* MgO (Fm$\bar{3}$m), complex formed by H in an interstitial position and a N atom occupying an O lattice site, in its lowest form at each charge: DFT-HSE06 (remark: not checked against measurements) minimum principal component of the elastic dipole tensor for q = 0 (positive = expansive) 1.9 eV, middle principal value of the elastic dipole tensor P$_{ij}$ at q = 0 (positive = expands the crystal) 7.3 eV, largest principal value of the elastic dipole tensor in charge state 0 (positive for lattice expansion) 7.3 eV
* 4H-SiC (P63mc), Mo on Si's site, in its lowest form at each charge: DFT-HSE06 (remark: not checked against measurements) minimum principal component of the elastic dipole tensor for q = 0 (positive = expansive) 7.5 eV, middle principal value of the elastic dipole tensor P$_{ij}$ at q = 0 (positive = expands the crystal) 12.2 eV, largest principal value of the elastic dipole tensor in charge state 0 (positive for lattice expansion) 12.2 eV